Calculated properties

| Compound | Symmetry | Method | Formation energy per atom [eV per atom] |
|---|---|---|---|
| rhombohedral Al$_4$CdAs$_4$Se | R3m | HSE06+D3 | -0.56 |
| Zn3In2Te6 | R3 | r²SCAN+rVV10 | -0.47 |
| BiMg4Al3Cr4S16 | P2/m | HSE06 | -1.18 |
| Y2Ni12Si7 | P-6 | r2SCAN | -0.67 |